DFT results

hydrogen-passivated silicon (001) surface with 2×1 periodicity, reaction PH3(g) + H* → PH2* + H2(g) (exchange with a surface group; the two bonds swap partners) at a surface Si atom, 2.36 nm² surface cell by transition-state theory on RPBE//r2SCAN+rVV10 (remark: not checked against measurements) => lg(r/s⁻¹) per free surface site, gas → TS, 1 Torr, 400 °C -14.3, lg(r/s⁻¹) per free surface site, gas → TS, 1 Torr, 600 °C -10.3, lg(r/s⁻¹) per free surface site, gas → TS, 1 Torr, 800 °C -7.7, lg(r/s⁻¹) per free surface site, gas → TS, 1 Torr, 1000 °C -5.9